crystal & space group & system & functional & remark & result \\
\hline
diamond cubic Si & Fd-3m & Al on Si's site next to interstitial H, charge 0, Cs symmetry, atom: the defect's Al, with 1 H and 3 Si as neighbours & r²SCAN & - & single-atom (Einstein) wavenumber (stiffest axis, with all other atoms held) 375 cm-1; single-atom (Einstein) wavenumber (middle axis, with all other atoms held) 371 cm-1; single-atom (Einstein) wavenumber (softest axis, with all other atoms held) 274 cm-1 \\
m-HfO$_{2}$ & - & N–N defect pair ($\mathrm{N_{i}}$–$\mathrm{N_{i}}$), charge +2, at a 3-fold site of O, C1 symmetry, atom: the other of the defect's two N, with 1 N, 1 O and 4 Hf as neighbours & r²SCAN & - & single-atom (Einstein) wavenumber (stiffest axis, with all other atoms held) 1300 cm-1; single-atom (Einstein) wavenumber (middle axis, with all other atoms held) 1047 cm-1; single-atom (Einstein) wavenumber (softest axis, with all other atoms held) 441 cm-1 \\
alpha-Al$_{2}$O$_{3}$ & - & N incorporated on the O sublattice, charge 0, C2 symmetry, atom: the defect's N, with 4 Al as neighbours & RPBE at r2SCAN's lattice & - & single-atom (Einstein) wavenumber (stiffest axis, with all other atoms held) 702 cm-1 \\
4H-SiC & P6$_{3}$mc & N incorporated on the C sublattice, 4H polytype, charge +1, C3v symmetry, atom: the defect's N, with 4 Si as neighbours & r²SCAN & - & single-atom (Einstein) wavenumber (stiffest axis, with all other atoms held) 600 cm-1; single-atom (Einstein) wavenumber (middle axis, with all other atoms held) 598 cm-1; single-atom (Einstein) wavenumber (softest axis, with all other atoms held) 596 cm-1 \\
monoclinic ZrO2 & P21/c & N on O's site next to interstitial H, charge +2, at a 3-fold site of O, C1 symmetry, atom: the defect's H, with 1 N as neighbours & r²SCAN & - & single-atom (Einstein) wavenumber (stiffest axis, with all other atoms held) 3280 cm-1; single-atom (Einstein) wavenumber (middle axis, with all other atoms held) 1405 cm-1; single-atom (Einstein) wavenumber (softest axis, with all other atoms held) 764 cm-1 \\
wurtzite ZnO & P6$_{3}$mc & N incorporated on the O sublattice, charge 0, Cs but nearly C3v symmetry, atom: the defect's N, with 4 Zn as neighbours & RPBE at r2SCAN's lattice & - & single-atom (Einstein) wavenumber (stiffest axis, with all other atoms held) 543 cm-1 \\
Si2N2O & Cmc21 & C on N's site next to a vacancy of O, charge 0, C1 symmetry, atom: the defect's C, with 3 Si as neighbours & HSE06 at r2SCAN's lattice & - & single-atom (Einstein) wavenumber (stiffest axis, with all other atoms held) 882 cm-1 \\
cubic BN & - & C–Be defect pair ($\mathrm{C_{N}}$–$\mathrm{Be_{B}}$), charge 0, C3v symmetry, atom: the defect's C, with 3 B and 1 Be as neighbours & r²SCAN & - & single-atom (Einstein) wavenumber (stiffest axis, with all other atoms held) 971 cm-1; single-atom (Einstein) wavenumber (middle axis, with all other atoms held) 952 cm-1; single-atom (Einstein) wavenumber (softest axis, with all other atoms held) 666 cm-1 \\
α-quartz SiO$_{2}$ & P3$_{2}$21 & Si self-interstitial, charge +4, C1 symmetry, atom: the defect's Si, with 4 O as neighbours & r²SCAN & further local modes may be missing & single-atom (Einstein) wavenumber (stiffest axis, with all other atoms held) 788 cm-1; single-atom (Einstein) wavenumber (middle axis, with all other atoms held) 674 cm-1; single-atom (Einstein) wavenumber (softest axis, with all other atoms held) 449 cm-1 \\
zinc-blende GaAs & F-43m & C incorporated on the As sublattice, charge -1, Td symmetry, atom: the defect's C, with 4 Ga as neighbours & r²SCAN & - & single-atom (Einstein) wavenumber (stiffest axis, with all other atoms held) 545 cm-1; single-atom (Einstein) wavenumber (middle axis, with all other atoms held) 544 cm-1; single-atom (Einstein) wavenumber (softest axis, with all other atoms held) 544 cm-1 \\
beta-Si$_{3}$N$_{4}$ & - & vacancy–C defect pair ($\mathrm{V_{N}}$–$\mathrm{C_{Si}}$), charge 0, Cs symmetry, atom: the defect's C, with 3 N as neighbours & r²SCAN & - & single-atom (Einstein) wavenumber (stiffest axis, with all other atoms held) 904 cm-1; single-atom (Einstein) wavenumber (middle axis, with all other atoms held) 901 cm-1; single-atom (Einstein) wavenumber (softest axis, with all other atoms held) 470 cm-1 \\
wurtzite BeO & P6$_{3}$mc & interstitial H atom, charge -1, C3v symmetry, atom: the defect's H, with 3 Be as neighbours & r²SCAN & - & single-atom (Einstein) wavenumber (stiffest axis, with all other atoms held) 2042 cm-1; single-atom (Einstein) wavenumber (middle axis, with all other atoms held) 2037 cm-1; single-atom (Einstein) wavenumber (softest axis, with all other atoms held) 1648 cm-1 \\